Computed values

crystal & symmetry & system & method & remark & zinc-67 nuclear quadrupole coupling constant (NQCC) [MHz] & Voronoi atomic spin population ρ [electrons] \\
\hline
zinc oxide (ZnO) & - & O monovacancy, charge +1, spin 1/2, about C3v symmetry, nucleus: Zn with 4 O at 1.96 to 1.97 Å, 3.25 Å from the atom with the most spin & DD-PBE0 on HSE06 geometries & this charge is never the stable one & -1.41 & 0.004 \\
IGZO (InGaZnO4) & P2/m, monoclinic & defect pair of O-site N and an In monovacancy, Ga and Zn ordered in rows, charge 0, spin 1, on the In site with 6 O at a mean 2.19 Å and the O site with 1 Ga and 3 In at a mean 2.15 Å, about C1 symmetry, nucleus: Zn with 4 O at 1.94 to 2.19 Å and 1 N at 2.13 Å, 2.13 Å from the atom with the most spin & DD-PBE0 on HSE06 geometries & - & 12.2 & 0.054 \\